DFT results

According to r²SCAN, a Zn atom (bonded to 4 O; 2.59 Å from the defect) at interstitial H (charge +1; as a hydroxyl; nearest metals Ga at 2.5 Å, Zn at 2.6 Å, Zn at 2.7 Å, Ga at 2.8 Å and Zn at 3.0 Å) in a-GaZnO (Ga:Zn = 1:2) (remark: such values missed their lab check; a learned potential made the glass; includes a lasting rearrangement of the glass) has a ⁶⁷Zn quadrupolar coupling constant C_Q of 32.6 MHz and an asymmetry parameter η of the electric field gradient tensor of 0.39.

According to r²SCAN, a Zn atom (bonded to 4 O at 1.93 to 2.07 Å) in amorphous In-Zn oxide (In:Zn = 1:5) (defect-free, quenched sample 5) (remark: such values missed their lab check; a learned potential made the glass) has a ⁶⁷Zn quadrupolar coupling constant C_Q of -19.5 MHz and an asymmetry parameter η of the electric field gradient tensor of 0.41.

At the HSE06 on r2SCAN geometries level, a Zn atom (bonded to 4 O at 1.92 to 2.19 Å) in a-InZnO (In:Zn = 1:2) (quenched structure 6, no defects) (remark: such values missed their lab check; a learned potential made the glass) shows a ⁶⁷Zn quadrupolar coupling constant C_Q of -23.0 MHz.